First-principles data

Compound, Space group, Case, Functional, Remark, Result
GaSc2N3, "Immm, orthorhombic", "+2.4% biaxial strain in (001), no Poisson relaxation", HSE, -, calculated band-gap energy 2.01 eV
Zn2ScSbO6, "R3, rhombohedral", -, r²SCAN, -, atomic volume 11.1 Å³/atom
Sc2AsTe, P63/mmc, -, optB88-vdW, -, D(E) averaged from about 0.2 eV below to about 0.2 eV above EF 0.568 states/eV per atom
Nb2TiAu2, I4/mmm, on the lattice of Nb2VAu2, r²SCAN, -, e-ph resistivity at 300 K (I ∥ ab) 30.84 μΩ·cm; 300 K lattice-scattering resistivity along c 70.03 μΩ·cm; electron-phonon mass enhancement parameter λ 0.630; electronic mean free path ℓ at 300 K 3.095 nm
AcSr2NaTe2Se2, "P2/m, monoclinic", +2% [010] uniaxial strain, DD-r2SCANH, -, calculated band-gap energy 2.67 eV
HgMg3S2Se2, "Pmm2, orthorhombic", -, r²SCAN, doubtful, directionally averaged hole effective mass (harmonic mean) 0.798 m_0
Zn3BeS2Se2, "Pm, monoclinic", -, PET-MAD-S 1.6 (machine-learned potential), -, lowest ω_opt(Γ) (< 0 if imaginary) 58.71 cm^-1
VHfS2Te2, "P-6m2, hexagonal", -, r2SCAN+rVV10, -, atomic volume 24.0 Å³/atom
Ge4SnSSe4, R3m, -, HSE, -, E_form -0.21 eV/atom
Rh5Ta3, "Cmmm, orthorhombic", -, r²SCAN, -, lowest ω_opt(Γ) (< 0 if imaginary) 103.7 cm^-1
α-SnWO4, -, (001) in-plane biaxial strain of +1%, GGA-PBEsol, -, lowest ω_opt(Γ) (< 0 if imaginary) 26.90 cm^-1
Tl5CuY, "P4/mmm, tetragonal", -, GGA-PBEsol, without LO-TO splitting, highest-frequency Γ mode without LO–TO splitting 136 cm^-1